First-principles data

crystal  symmetry  functional  formation energy [eV per atom]  measured
HgCuPd6RhRuSc10  P4/nmm  DFT-r2SCAN  -0.79  -
Y-Zr-Al compound YZrAl  I4/mmm  DFT-r2SCAN  -0.31  -
InBi16GdAs6Te18  P1  r2SCAN+rVV10  -0.22  -
Sm2O3  Ia-3  DFT-r2SCAN  -3.73  formation enthalpy -1827.4 kJ/mol (cubic, 298 K)
cesium zirconium nitride CsZr5N6  P63/mmc  r2SCAN+rVV10  -1.75  -
indium niobium oxide In5Nb12O32  P2/m  DFT-r2SCAN  -2.56  -
Sr-Ni-Cu compound Sr5NiCu4  Cmcm  DFT-r2SCAN  -0.02  -
ordered Ba0.75Sr2.25BiBr3  Pmmm  DFT-r2SCAN  -1.97  -